First-principles data

When HfTa2W3 intermetallic (No. 38) is calculated with PET-MAD-S 1.6 (machine-learned potential) (remark: without LO-TO splitting), the highest-frequency Γ mode without LO–TO splitting is 183 cm-1.